DFT results

[r²SCAN+U+rVV10] CrGe2F6 in C2/c: electrons per atom (filled shells, Cr 3d) = 4.3, band centre from the valence band top (filled shells, Cr 3d) = -1.16 eV, electrons per atom (filled shells, Ge 4s) = 1.7, band centre from the valence band top (filled shells, Ge 4s) = -5.08 eV, electrons per atom (filled shells, Ge 4p) = 1.0, band centre from the valence band top (filled shells, Ge 4p) = -4.38 eV
[r²SCAN] CuZn2Ga8 intermetallic in C2/m: electrons per atom (filled shells, Cu 3d) = 9.7, band centre from the Fermi level (filled shells, Cu 3d) = -3.87 eV, electrons per atom (filled shells, Zn 3d) = 9.9, band centre from the Fermi level (filled shells, Zn 3d) = -7.98 eV, electrons per atom (filled shells, Ga 4s) = 1.2, band centre from the Fermi level (filled shells, Ga 4s) = -6.08 eV
[r²SCAN+rVV10] PNF2 in Cmc21: electrons per atom (filled shells, P 3p) = 1.2, band centre from the valence band top (filled shells, P 3p) = -6.38 eV, electrons per atom (filled shells, N 2p) = 4.5, band centre from the valence band top (filled shells, N 2p) = -2.52 eV, electrons per atom (filled shells, F 2p) = 5.5, band centre from the valence band top (filled shells, F 2p) = -5.25 eV
[r²SCAN] potassium sodium hafnium fluoride (KNaHfF6) in P-31c: electrons per atom (filled shells, K 3p) = 6.0, band centre from the valence band top (filled shells, K 3p) = -8.46 eV, electrons per atom (filled shells, Hf 5d) = 1.4, band centre from the valence band top (filled shells, Hf 5d) = -1.83 eV, electrons per atom (filled shells, F 2p) = 5.6, band centre from the valence band top (filled shells, F 2p) = -0.84 eV
[r²SCAN] ordered Hf0.5Zr0.5Sb0.5P0.5 in P6_3mc: electrons per atom (filled shells, Sb 5p) = 3.6, band centre from the Fermi level (filled shells, Sb 5p) = -3.01 eV, electrons per atom (filled shells, P 3p) = 3.7, band centre from the Fermi level (filled shells, P 3p) = -4.30 eV
[r²SCAN] melilite-type CdBa2Ge2O7: electrons per atom (filled shells, Ba 5p) = 5.9, band centre from the valence band top (filled shells, Ba 5p) = -10.09 eV, electrons per atom (filled shells, Cd 4d) = 10, band centre from the valence band top (filled shells, Cd 4d) = -5.80 eV, electrons per atom (filled shells, Ge 4s) = 0.5, band centre from the valence band top (filled shells, Ge 4s) = -6.31 eV
[r²SCAN] ZrPdSi in P21/m: electrons per atom (filled shells, Zr 4d) = 3.1, band centre from the Fermi level (filled shells, Zr 4d) = -2.59 eV, electrons per atom (filled shells, Pd 4d) = 9.2, band centre from the Fermi level (filled shells, Pd 4d) = -4.16 eV, electrons per atom (filled shells, Si 3p) = 3.1, band centre from the Fermi level (filled shells, Si 3p) = -3.47 eV
[r²SCAN] magnesium zinc germanide (MgZn4Ge) in F-43m: electrons per atom (filled shells, Zn 3d) = 10, band centre from the Fermi level (filled shells, Zn 3d) = -8.03 eV, electrons per atom (filled shells, Ge 4s) = 1.9, band centre from the Fermi level (filled shells, Ge 4s) = -8.30 eV, electrons per atom (filled shells, Ge 4p) = 3.6, band centre from the Fermi level (filled shells, Ge 4p) = -3.71 eV
[r²SCAN+rVV10] C14H18N4O2 in P-1: electrons per atom (filled shells, N 2p) = 3.0, band centre from the valence band top (filled shells, N 2p) = -5.19 eV
[r²SCAN] Hf2RuIr intermetallic in Cmcm: electrons per atom (filled shells, Hf 5d) = 2.9, band centre from the Fermi level (filled shells, Hf 5d) = -2.84 eV, electrons per atom (filled shells, Ru 4d) = 7.4, band centre from the Fermi level (filled shells, Ru 4d) = -2.37 eV, electrons per atom (filled shells, Ir 5d) = 8.0, band centre from the Fermi level (filled shells, Ir 5d) = -3.22 eV
[r²SCAN] SrNiGe in C2/m: electrons per atom (filled shells, Ni 3d) = 9.0, band centre from the Fermi level (filled shells, Ni 3d) = -2.03 eV, electrons per atom (filled shells, Ge 4s) = 1.6, band centre from the Fermi level (filled shells, Ge 4s) = -8.72 eV, electrons per atom (filled shells, Ge 4p) = 3.6, band centre from the Fermi level (filled shells, Ge 4p) = -2.59 eV
[r²SCAN+rVV10] nickel vanadium telluride (Ni2VTe3) in P2_1/m: electrons per atom (filled shells, Ni 3d) = 8.9, band centre from the Fermi level (filled shells, Ni 3d) = -2.08 eV, electrons per atom (filled shells, V 3d) = 3.9, band centre from the Fermi level (filled shells, V 3d) = -1.87 eV, electrons per atom (filled shells, Te 5s) = 1.8, band centre from the Fermi level (filled shells, Te 5s) = -11.68 eV
[r²SCAN+rVV10] AgBiSn2Se4 in P2/m: electrons per atom (filled shells, Ag 4d) = 9.9, band centre from the Fermi level (filled shells, Ag 4d) = -3.78 eV, electrons per atom (filled shells, Bi 6s) = 1.9, band centre from the Fermi level (filled shells, Bi 6s) = -11.23 eV, electrons per atom (filled shells, Bi 6p) = 2.4, electrons per atom (filled shells, Sn 5s) = 1.9
[r²SCAN+U] KNaNpBr6 in P-31c: electrons per atom (filled shells, K 3p) = 6.0, band centre from the valence band top (filled shells, K 3p) = -11.92 eV, electrons per atom (filled shells, Np 6d) = 2.2, electrons per atom (filled shells, Np 5f) = 3.8, band centre from the valence band top (filled shells, Np 5f) = -0.93 eV, electrons per atom (filled shells, Br 4p) = 5.4
[r²SCAN+rVV10] C6H11Cl2N3O10 in P-1: electrons per atom (filled shells, C 2p) = 2.7, band centre from the valence band top (filled shells, C 2p) = -4.80 eV, electrons per atom (filled shells, H 1s) = 0.5, band centre from the valence band top (filled shells, H 1s) = -6.45 eV, electrons per atom (filled shells, O 2p) = 4.7, band centre from the valence band top (filled shells, O 2p) = -2.73 eV
[r²SCAN] strontium palladium platinum silicide (Sr2Pd3PtSi4) in P-4m2: electrons per atom (filled shells, Pd 4d) = 9.3, band centre from the Fermi level (filled shells, Pd 4d) = -3.95 eV, electrons per atom (filled shells, Pt 5d) = 9.0, band centre from the Fermi level (filled shells, Pt 5d) = -4.09 eV, electrons per atom (filled shells, Si 3p) = 3.0, band centre from the Fermi level (filled shells, Si 3p) = -3.32 eV
[r²SCAN] Mn4InC2As in P-6m2: electrons per atom (filled shells, Mn 3d) = 5.6, band centre from the Fermi level (filled shells, Mn 3d) = -2.93 eV, electrons per atom (filled shells, In 5s) = 1.1, band centre from the Fermi level (filled shells, In 5s) = -6.28 eV, electrons per atom (filled shells, In 5p) = 2.3, band centre from the Fermi level (filled shells, In 5p) = -3.93 eV
[r²SCAN] plutonium osmium boride (PuOsB2) in Pnma: electrons per atom (filled shells, Pu 6d) = 2.5, band centre from the Fermi level (filled shells, Pu 6d) = -3.62 eV, electrons per atom (filled shells, Pu 5f) = 5.2, band centre from the Fermi level (filled shells, Pu 5f) = -1.42 eV, electrons per atom (filled shells, Os 5d) = 6.7, band centre from the Fermi level (filled shells, Os 5d) = -3.12 eV
[r²SCAN] Hf3Ni2AuZn3 intermetallic in P-62m: electrons per atom (filled shells, Hf 5d) = 3.4, band centre from the Fermi level (filled shells, Hf 5d) = -2.38 eV, electrons per atom (filled shells, Ni 3d) = 8.8, band centre from the Fermi level (filled shells, Ni 3d) = -2.33 eV, electrons per atom (filled shells, Au 5d) = 9.6, band centre from the Fermi level (filled shells, Au 5d) = -5.59 eV
[r²SCAN] MgPt6Bi intermetallic in P4/mmm: electrons per atom (filled shells, Pt 5d) = 9.1, band centre from the Fermi level (filled shells, Pt 5d) = -3.27 eV, electrons per atom (filled shells, Bi 6s) = 1.8, band centre from the Fermi level (filled shells, Bi 6s) = -11.33 eV, electrons per atom (filled shells, Bi 6p) = 2.9, band centre from the Fermi level (filled shells, Bi 6p) = -5.52 eV
[r²SCAN] CsOCN in Ima2: electrons per atom (filled shells, N 2p) = 3.9, band centre from the valence band top (filled shells, N 2p) = -1.42 eV
[r²SCAN+U] triplite-type Co2PO4F: electrons per atom (filled shells, Co 3d) = 7.2, band centre from the valence band top (filled shells, Co 3d) = -2.44 eV, electrons per atom (filled shells, P 3p) = 1.0, band centre from the valence band top (filled shells, P 3p) = -5.96 eV, electrons per atom (filled shells, O 2p) = 5.1, band centre from the valence band top (filled shells, O 2p) = -3.77 eV
[r²SCAN+rVV10] C13H7F4N in Pc: electrons per atom (filled shells, F 2p) = 5.2, band centre from the valence band top (filled shells, F 2p) = -6.49 eV
[r²SCAN] CaIr4Ge2 in P42/mnm: electrons per atom (filled shells, Ir 5d) = 8.0, band centre from the Fermi level (filled shells, Ir 5d) = -3.22 eV, electrons per atom (filled shells, Ge 4s) = 1.4, band centre from the Fermi level (filled shells, Ge 4s) = -9.85 eV, electrons per atom (filled shells, Ge 4p) = 3.0, band centre from the Fermi level (filled shells, Ge 4p) = -4.28 eV
[r²SCAN] Hf2WIn intermetallic in P4/mmm: electrons per atom (filled shells, Hf 5d) = 3.0, band centre from the Fermi level (filled shells, Hf 5d) = -2.03 eV, electrons per atom (filled shells, W 5d) = 5.1, band centre from the Fermi level (filled shells, W 5d) = -1.71 eV, electrons per atom (filled shells, In 5s) = 1.1, band centre from the Fermi level (filled shells, In 5s) = -6.31 eV
[r²SCAN+U] blödite-type Na2Co(SO4)2·4H2O: electrons per atom (filled shells, O 2p) = 5.0, band centre from the valence band top (filled shells, O 2p) = -3.61 eV
[r²SCAN+rVV10] Mg3ZnSe4 in P-43m: electrons per atom (filled shells, Zn 3d) = 10, band centre from the valence band top (filled shells, Zn 3d) = -5.75 eV, electrons per atom (filled shells, Se 4p) = 5.4, band centre from the valence band top (filled shells, Se 4p) = -1.57 eV
[r²SCAN+U] nickel aluminum oxide (NiAl2O4) in Cm: electrons per atom (filled shells, Ni 3d) = 8.2, band centre from the valence band top (filled shells, Ni 3d) = -2.79 eV, electrons per atom (filled shells, Al 3p) = 0.7, band centre from the valence band top (filled shells, Al 3p) = -5.24 eV, electrons per atom (filled shells, O 2p) = 5.2, band centre from the valence band top (filled shells, O 2p) = -4.03 eV
[r²SCAN] ordered TiRhSb0.5As0.5 in Pm: electrons per atom (filled shells, Ti 3d) = 2.8, band centre from the valence band top (filled shells, Ti 3d) = -1.83 eV, electrons per atom (filled shells, Rh 4d) = 8.4, band centre from the valence band top (filled shells, Rh 4d) = -3.07 eV, electrons per atom (filled shells, Sb 5s) = 1.5, band centre from the valence band top (filled shells, Sb 5s) = -10.18 eV
[r²SCAN] Ag14AuSn intermetallic in Amm2: electrons per atom (filled shells, Sn 5p) = 3.2, band centre from the Fermi level (filled shells, Sn 5p) = -3.67 eV
[r²SCAN] FeRh4Cu intermetallic in P4/mmm: electrons per atom (filled shells, Fe 3d) = 6.5, band centre from the Fermi level (filled shells, Fe 3d) = -3.67 eV, electrons per atom (filled shells, Rh 4d) = 8.3, band centre from the Fermi level (filled shells, Rh 4d) = -2.92 eV, electrons per atom (filled shells, Cu 3d) = 9.7, band centre from the Fermi level (filled shells, Cu 3d) = -2.79 eV
[r²SCAN] lanthanum iridium silicide (LaIr6Si4) in P-6m2: electrons per atom (filled shells, Si 3p) = 2.7, band centre from the Fermi level (filled shells, Si 3p) = -5.02 eV